Se<sub>3</sub>Sr<sub>4</sub> (R-3m) was studied in r2SCAN, where its c<sub>33</sub> equals 64.32 GPa, its c<sub>44</sub> equals 16.24 GPa, its isotropic Poisson ratio (VRH) equals 0.262, its longitudinal sound speed in the polycrystalline material equals 3.847 km s⁻¹, its isotropic aggregate V<sub>S</sub> equals 2.185 km s⁻¹ and its Debye temperature from elastic constants equals 221.4 K.
Within PBEsol, RuTa<sub>5</sub>W<sub>4</sub> (P4/mmm) is found to have a c<sub>33</sub> of 432.4 GPa, a c<sub>44</sub> of 86.69 GPa, an isotropic Poisson ratio (VRH) of 0.337, a longitudinal sound speed in the polycrystalline material of 4.739 km s⁻¹, an isotropic aggregate V<sub>S</sub> of 2.348 km s⁻¹ and a Debye temperature from elastic constants of 309.4 K.
Within PBEsol, In<sub>2</sub>Mg<sub>3</sub>O<sub>6</sub> (R3m) is found to have a c<sub>33</sub> of 184.1 GPa, a c<sub>44</sub> of 50.03 GPa, an isotropic Poisson ratio (VRH) of 0.337, a longitudinal sound speed in the polycrystalline material of 6.383 km s⁻¹, an isotropic aggregate V<sub>S</sub> of 3.163 km s⁻¹ and a Debye temperature from elastic constants of 452.1 K.
Within PBEsol, RuW<sub>2</sub> (P-3m1) is found to have a c<sub>33</sub> of 502.4 GPa, a c<sub>44</sub> of 81.53 GPa, an isotropic Poisson ratio (VRH) of 0.385, a longitudinal sound speed in the polycrystalline material of 4.926 km s⁻¹, an isotropic aggregate V<sub>S</sub> of 2.133 km s⁻¹ and a Debye temperature from elastic constants of 290.5 K.
rutile-type O<sub>2</sub>Ru was studied in PBEsol, where its c<sub>33</sub> equals 579.5 GPa, its c<sub>44</sub> equals 115.6 GPa and its isotropic Poisson ratio (VRH) equals 0.347.
Within r2SCAN, NbAuAl (P63/mmc) is found to have a c<sub>33</sub> of 243.6 GPa, a c<sub>44</sub> of 79.03 GPa, an isotropic Poisson ratio (VRH) of 0.310, a longitudinal sound speed in the polycrystalline material of 5.064 km s⁻¹, an isotropic aggregate V<sub>S</sub> of 2.659 km s⁻¹ and a Debye temperature from elastic constants of 346.4 K.
Within r2SCAN+D3(BJ), Ag<sub>2</sub>Cl<sub>6</sub>Ir (R-3) is found to have a c<sub>33</sub> of 24.63 GPa, a c<sub>44</sub> of 8.06 GPa and an isotropic Poisson ratio (VRH) of 0.325.
Within HSE06, Nb3MoC4 (I4/mmm) is found to have a c<sub>33</sub> of 727.6 GPa, a c<sub>44</sub> of 184.0 GPa, an isotropic Poisson ratio (VRH) of 0.237, a longitudinal sound speed in the polycrystalline material of 8.805 km s⁻¹, an isotropic aggregate V<sub>S</sub> of 5.170 km s⁻¹ and a Debye temperature from elastic constants of 771.9 K.
Within HSE06, Pt<sub>3</sub>RhSi<sub>4</sub>Sr<sub>2</sub> (P-4m2) is found to have a c<sub>33</sub> of 193.1 GPa, a c<sub>44</sub> of 79.59 GPa, an isotropic Poisson ratio (VRH) of 0.285, a longitudinal sound speed in the polycrystalline material of 4.876 km s⁻¹, an isotropic aggregate V<sub>S</sub> of 2.672 km s⁻¹ and a Debye temperature from elastic constants of 339.5 K.
BiCu<sub>2</sub>Mg<sub>2</sub>Sb (P-4m2) was studied in HSE06, where its c<sub>33</sub> equals 96.39 GPa, its c<sub>44</sub> equals 44.27 GPa, its isotropic Poisson ratio (VRH) equals 0.273, its longitudinal sound speed in the polycrystalline material equals 4.062 km s⁻¹, its isotropic aggregate V<sub>S</sub> equals 2.270 km s⁻¹ and its Debye temperature from elastic constants equals 273.7 K.
Within optB88-vdW, CaPbTe2 (P4/mmm) is found to have a c<sub>33</sub> of 102.1 GPa, a c<sub>44</sub> of 10.99 GPa, an isotropic Poisson ratio (VRH) of 0.263, a longitudinal sound speed in the polycrystalline material of 3.306 km s⁻¹, an isotropic aggregate V<sub>S</sub> of 1.875 km s⁻¹ and a Debye temperature from elastic constants of 191.5 K.
Within r2SCAN, V2Mn3Au (P63/mmc) (on the lattice of Nb2Mn3Au) is found to have a c<sub>33</sub> of 230.2 GPa, a c<sub>44</sub> of 56.89 GPa, an isotropic Poisson ratio (VRH) of 0.319, a longitudinal sound speed in the polycrystalline material of 5.046 km s⁻¹, an isotropic aggregate V<sub>S</sub> of 2.604 km s⁻¹ and a Debye temperature from elastic constants of 360.0 K.